r²SCAN gives Hf2O7Y2 in Cc, monoclinic a formation energy from the elements of -3.9 eV atom⁻¹.
r²SCAN predicts that LaNO2V in C2, monoclinic has a site magnetic moment (max.) of 0.83 Bohr magnetons, a magnetization of 0.00 T and a min(E_non-FM) − E_FM of -27 meV per magnetic atom.
r²SCAN gives zincblende BeS a mass density of 2.36 g/cm³, a formation energy with respect to competing phases of -1222 meV/atom and a crystal binding energy relative to isolated atoms of 4.60 eV atom⁻¹. When BeS (F-43m) is measured, the density is 2.36 g/cm³ (cubic, 298 K) and the cohesive energy is 200 kcal/mol (four-coordinate structure).
r²SCAN gives Cl6CsNb in R-3m, rhombohedral a magnetic moment of 0.0 μB/atom.